Computed values

Q: What does PBEsol give for GeNiRuSiSr [P-4m2, #115] (2/2 superlattice)?
A: The volume is 17.3 Å³ per atom.

Task: estimate the r²SCAN result for Ag5Pd5Sn2 [Pmmm, #47] (1/1 superlattice).
Answer: volume 16.8 Å³ per atom

Task: estimate the SevenNet-l3i5 (machine-learned potential) result for OSTe2U2 [P2_1/m, #11] (2/2 superlattice).
Answer: volume 23.8 Å³ per atom

Task: estimate the PBEsol result for Cr8Hf2NbTa [P-4m2, #115] (1/1 superlattice).
Answer: volume 13.9 Å³ per atom